Computed values

Crystal, Space group, Theory, Mean distance from V to its 3 nearest neighbours [Å], Mean distance from Cr to its 3 nearest neighbours [Å]
C6CrNb2V3W2, "Pm, #6", r²SCAN, 2.054, 1.948